{"compound": "MgSc2Ir", "space_group": "P4/mmm, #123", "system": "(110) surface plane, slab thickness = 13.2 Å", "method": "PBEsol", "N(E) within ~0.2 eV of EF [states/eV per atom]": 0.672}
{"compound": "Lu2Zr2O7", "space_group": "C2/m, #12", "system": "(110) surface plane, slab thickness = 10.9 Å", "method": "HISS", "conduction band minimum below the vacuum level [eV]": 2.42}
{"compound": "CaTl3", "space_group": "Pm-3m, #221", "method": "LDA", "N(E) within ~0.2 eV of EF [states/eV per atom]": 0.578, "Fermi velocity averaged over the Fermi surface [10⁵ m/s]": 8.605}
{"compound": "Pb4CdS5", "space_group": "I4", "system": "(110) surface, 12.9 Å film", "method": "PBEsol", "ionisation energy [eV]": 4.45}
{"compound": "Cr4ZnC2P", "space_group": "P-6m2, #187", "system": "In substitutional on Zn (In_{Zn}), site fraction 1/4", "method": "r²SCAN", "remark": "doubtful", "unit-cell edge length a [angstrom]": 2.956, "unit-cell parameter c [angstrom]": 11.89, "average of the 12 shortest interatomic distances from the doping site [angstrom]": 2.872, "change in cell volume per atom [%]": 5.879}
{"compound": "MgTaPd6", "space_group": "P4/mmm, #123", "system": "In substitutional on Mg (In_{Mg}), site fraction 1/4", "method": "r2SCAN+rVV10", "N(E) within ~0.4 eV of EF [states/eV per atom]": 0.387}
{"compound": "C49 titanium disilicide", "space_group": "Cmcm, #63", "system": "(110) surface plane, slab thickness = 13.6 Å", "method": "HSE12s", "N(E) within ~0.2 eV of EF [states/eV per atom]": 0.231}
{"compound": "Li2NiO6I", "space_group": "R3", "system": "neutral Li-on-I antisite, 40-atom cell", "method": "HSE06", "total spin moment per cell [μB]": 10, "highest spin magnetic moment among all atomic sites [μB]": 1.282}
{"compound": "AuSn2Sb", "space_group": "R-3m, #166", "system": "(11-20) surface plane, slab thickness = 8.4 Å", "method": "r²SCAN", "surface energy per unit area [J m⁻²]": 0.51}
{"compound": "NaAcPo2", "space_group": "R-3m, #166", "system": "(11-20) surface plane, slab thickness = 9.6 Å", "method": "r²SCAN", "surface energy per unit area [J m⁻²]": 0.52}
{"compound": "Rh2NiAl", "space_group": "Fm-3m", "method": "OFR2", "N(E) within ~0.2 eV of EF [states/eV per atom]": 0.906, "Fermi velocity averaged over the Fermi surface [10⁵ m/s]": 2.316, "spin polarization near the Fermi level [%]": -67.66, "highest spin magnetic moment among all atomic sites [μB]": 0.965}
{"compound": "Hf2RhZn", "space_group": "P4/mmm, #123", "system": "(110) surface plane, slab thickness = 9.3 Å", "method": "r²SCAN", "computed band gap [eV]": 0.00}
{"compound": "CoAg2Cu2", "space_group": "I4/mmm, #139", "method": "EAM (force field)", "frequency of the lowest Γ-point optical mode (negative values denote imaginary frequencies) [cm^-1]": 81.70}
{"compound": "TeSO4", "space_group": "Ima2, #46", "system": "(010) surface plane, slab thickness = 12.3 Å", "method": "HSE06", "surface energy per unit area [J m⁻²]": 0.39}
{"compound": "L12 TiPt3", "space_group": "Pm-3m, #221", "system": "Ag substitutional on Ti (Ag_{Ti}), site fraction 1/8", "method": "r2SCAN+rVV10", "remark": "doubtful", "N(E) within ~0.4 eV of EF [states/eV per atom]": 0.424}
{"compound": "In2Al2PSb3", "space_group": "Cm, #8", "system": "(010) surface plane, slab thickness = 8.7 Å", "method": "HSE06", "average distance from each atom to its closest neighbor [angstrom]": 2.554, "film thickness measured between the outermost atomic centers [angstrom]": 7.435, "shortest interatomic distance d_min [angstrom]": 2.326}
{"compound": "La4Ge3", "space_group": "I-43d", "method": "SCAN", "remark": "doubtful", "N(E) within ~0.4 eV of EF [states/eV per atom]": 0.418}
{"compound": "Zr6InC", "space_group": "R-3, #148", "system": "(11-20) surface plane, slab thickness = 12.8 Å", "method": "PBEsol", "surface energy per unit area [J m⁻²]": 1.78}
{"compound": "Na3Mn2SbO6", "space_group": "C2/m, #12", "system": "Pb substitutional on Mn (Pb_{Mn}), site fraction 1/6", "method": "HSEsol", "computed largest gap near EF [eV]": 2.832, "computed occupied-unoccupied gap [eV]": 2.832, "total spin moment per cell [μB]": 5, "highest spin magnetic moment among all atomic sites [μB]": 4.446}
{"compound": "NpNi2Ge2", "space_group": "I4/mmm, #139", "system": "(100) surface plane, slab thickness = 4.0 Å", "method": "PBEsol+SOC", "remark": "not the ground state", "N(E) within ~0.2 eV of EF [states/eV per atom]": 1.585, "highest spin magnetic moment among all atomic sites [μB]": 3.402, "largest magnitude of the atomic orbital moment μL [μB]": 3.865}
{"compound": "Sn8Si7C", "space_group": "Cm, #8", "system": "Pb substitutional on Sn (Pb_{Sn}) (site 2 of 8), site fraction 1/24", "method": "LDA", "computed occupied-unoccupied gap [eV]": 0.000}
{"compound": "CoIn2", "space_group": "Fddd, #70", "system": "(100) surface plane, slab thickness = 7.7 Å", "method": "HISS", "remark": "doubtful: it includes the strain energy of another functional's geometry", "surface energy per unit area [J m⁻²]": -0.59}
{"compound": "Hf3Zr7Ga3Sb3", "space_group": "P-62m, #189", "method": "HSEsol", "N(E) within ~0.4 eV of EF [states/eV per atom]": 0.434}
{"compound": "Pb3Cd3S4Se2", "space_group": "Cm, #8", "system": "neutral vacant Cd site (Va_{Cd}) (next to 4 S), relative to the pure elements, supercell of 36 atoms", "method": "mBEEF", "remark": "doubtful: it includes the strain energy of another functional's geometry", "formation enthalpy [eV]": 2.13}